DFT results

| formula | system | theory | remark | result |
|---|---|---|---|---|
| single O atom on free-standing monolayer 1H-MoS$_2$ with two S vacancies, one per face, as close together as possible | at the transition state for passing through | r2SCAN+rVV10 | bonds of the sheet break open | d$_⊥$ from the sheet midplane 0.00 angstrom; QTAIM charge of O -1.15 e; site-projected magnetic moment of O inside its PAW sphere 0.07 Bohr magnetons; nearest-neighbor distance from guest O to sheet Mo 1.97 angstrom; maximum atomic displacement Δr$_{max}$ within the membrane 0.33 angstrom; E$_{def}$(sheet) 1.48 eV |
| isolated Ca atom on substrate-free 1T-PtSe$_2$ single layer with a cross-layer Se vacancy pair on nearest-neighbour top and bottom sites | at the transition state for passing through | r2SCAN+rVV10 | - | normal distance to the central plane of the 2D layer 0.00 angstrom; QTAIM charge of Ca 1.42 e; Hirshfeld magnetic moment of Ca 0.00 Bohr magnetons; spin moment of the whole cell (N↑ − N↓) 0.0 Bohr magnetons; d$_{min}$(Ca–Pt) 2.61 angstrom; d$_{min}$(Ca–Se) 3.11 angstrom |
| one Zr atom on free-standing monolayer 1H-MoS2 with Re in place of one Mo | where it lands | r2SCAN+rVV10 | this method missed its lab check | normal distance to the central plane of the 2D layer 2.48 angstrom |
| one Cl guest atom on suspended monolayer graphene with a V$_2$ vacancy in which the 4 rim carbons are replaced by N | at the transition state for passing through | r2SCAN+rVV10 | - | d$_⊥$ from the sheet midplane 0.01 angstrom; QTAIM charge of Cl 0.38 e; site-projected magnetic moment of Cl inside its PAW sphere 0.28 Bohr magnetons; nearest-neighbor distance from guest Cl to sheet N 1.94 angstrom; maximum atomic displacement Δr$_{max}$ within the membrane 0.92 angstrom; E$_{def}$(sheet) 1.30 eV |
| one P atom on free-standing pristine monolayer 1H-WSe2 | where it lands | r2SCAN+rVV10 | - | d$_⊥$ from the sheet midplane 3.78 angstrom; QTAIM charge of P 0.02 e; site-projected magnetic moment of P inside its PAW sphere 0.37 Bohr magnetons; nearest-neighbor distance from guest P to sheet Se 2.18 angstrom; maximum atomic displacement Δr$_{max}$ within the membrane 0.06 angstrom; magnetic moment from the integrated net spin density 1 Bohr magnetons |
| one Cd adatom on free-standing monolayer h-BN with a four-atom hole (one N and its three neighbours) whose 6 rim atoms are replaced by O | at the transition state for passing through | r2SCAN+rVV10 | - | normal distance to the central plane of the 2D layer 0.03 angstrom; QTAIM charge of Cd 0.17 e; Hirshfeld magnetic moment of Cd 0.00 Bohr magnetons; spin moment of the whole cell (N↑ − N↓) 0.0 Bohr magnetons; d$_{min}$(Cd–O) 2.62 angstrom; d$_{min}$(Cd–B) 2.98 angstrom |
| single Cd adatom on free-standing graphene containing a reconstructed V2(555-777) divacancy | where it lands | r2SCAN+rVV10 | this method missed its lab check | normal distance to the central plane of the 2D layer 3.24 angstrom |
| Pb adatom on a free-standing 1H-NbS$_2$ monolayer with a V_S2 column vacancy (top and bottom S of the same column missing) | where it lands | rev-vdW-DF2 | the same calculation in r2SCAN+rVV10 missed its lab check | normal distance to the central plane of the 2D layer 2.72 angstrom |
| one N atom on a free-standing h-BN sheet one atomic layer thick with a hole made by removing one six-membered ring, its 6 edge atoms each bearing a single H | at its deepest site | r2SCAN+rVV10 | a lower state that displaces an atom of the sheet isn't counted | d$_⊥$ from the sheet midplane 1.45 angstrom; QTAIM charge of N -0.67 e; site-projected magnetic moment of N inside its PAW sphere 0.66 Bohr magnetons; nearest-neighbor distance from guest N to sheet B 1.49 angstrom; shortest distance from the guest N to the sheet's N 1.52 Å; maximum atomic displacement Δr$_{max}$ within the membrane 0.64 angstrom |
| isolated Sc atom on substrate-free 1T-ZrS$_2$ single layer with a cross-layer S vacancy pair on nearest-neighbour top and bottom sites | at the transition state for passing through | r2SCAN+rVV10 | the highest hop lies on one face, not in the crossing | normal distance to the central plane of the 2D layer 2.26 angstrom; QTAIM charge of Sc 1.42 e; d$_{min}$(Sc–S) 2.38 angstrom; d$_{min}$(Sc–Zr) 2.96 angstrom; sheet distortion energy (E$_{dist}$) 1.78 eV |
| one Cs atom on free-standing monolayer 1H-MoSe2 with two neighbouring empty Se columns | where it lands | r2SCAN+rVV10 | this method missed its lab check | normal distance to the central plane of the 2D layer 4.02 angstrom |
| isolated Fe atom on substrate-free 1T-HfS$_2$ single layer with a cross-layer S vacancy pair on nearest-neighbour top and bottom sites | at the transition state for passing through | r2SCAN+rVV10 | - | normal distance to the central plane of the 2D layer 0.06 angstrom; QTAIM charge of Fe -0.33 e; spin moment of the whole cell (N↑ − N↓) 2 Bohr magnetons |